First-principles data

Sr2RhZn [R3m] by r²SCAN+rVV10 => dNN(Rh–Zn) 2.49 Å, dNN(Sr–Rh) 3.20 Å, dNN(Sr–Zn) 3.20 Å
YF3 [P-3c1] by DFT (r2SCAN) => dNN(Y–F) 2.26 Å